r²SCAN+rVV10 predicts that rutile TiO2 with 2 Al for Ti and 1 Mo for Ti in 8 formula units (lowest arrangement found, stress-free, space group Imm2) (remark: not checked against measurements; another form of the cell is lower in this method; functionals give different space groups) has a fractional contribution of titanium to the conduction band edge of 0.22.